Calculated properties

lithium hexahydridoplatinate(IV) [Fm-3m] was studied in rSCAN (remark: doubtful: it includes the strain energy of another functional's geometry), where its E_f equals -0.42 eV/atom.
Within mBJ, B6P5As [Cm] (+3.38% shear strain between [001] and [010]) is found to have a theoretical band gap E_g of 1.61 eV.
Within GGA-PBEsol, Cu3SbTe4 [I-42m] is found to have a mean atomic volume of 27.1 Å³/atom.
Zr2VN3 [Immm] was studied in SevenNet-0 (machine-learned potential), where its mean atomic volume equals 11.2 Å³/atom.
Within MACE-MPA-0 (machine-learned potential), La2MnZnAs2S2 [P-4m2] (+1% biaxial (100) strain at constant perpendicular cell length) is found to have a strain energy per atom of 1.578 meV/atom and a half-trace of the in-plane stress tensor (compression negative) of 1.069 GPa.
Within LDA, La2Cu2PbSn [P-6m2] (-0.8% biaxial strain in the (0001) plane) is found to have a mean atomic volume of 23.7 Å³/atom.
Within SevenNet-l3i5 (machine-learned potential), URh2Si2 [Fmmm] (ε_biax = +2.25% in the (110) plane) is found to have a strain energy per atom of 14.35 meV/atom and a half-trace of the in-plane stress tensor (compression negative) of 6.027 GPa.
Within rev-vdW-DF2, fluorine [Fmmm] is found to have a mean atomic volume of 14.3 Å³/atom.
α-PbO2-type tin dioxide (uniaxial strain ∥ [001]: +2.4%) was studied in HSE, where its maximum distance from Sn to its first-shell neighbors equals 2.097 Å and its mean transverse normal strain equals -0.744 %.
calcium astatide [P-3m1] (ε_biax = +1% in the (0001) plane) was studied in r2SCAN+D3(BJ) (remark: doubtful), where its electron effective mass m* equals 0.21 m_0.
TiVNi2Si4 [P4/mmm] (P4/mmm order with 67% unlike pairs) was studied in MS0, where its density of electronic states g(E) within roughly 0.4 eV on either side of the Fermi level equals 0.481 states/eV per atom.
Within r²SCAN, TaNi2B4 [Immm] (at 3 GPa) is found to have a mean atomic volume of 8.5 Å³/atom.